At the r²SCAN level, the (010) surface of Sn2GeSi in P21/m (4.3 Å film, hydrogen-capped) shows a surface formation energy with respect to the bulk and H₂ molecules of 0.344 J m-2.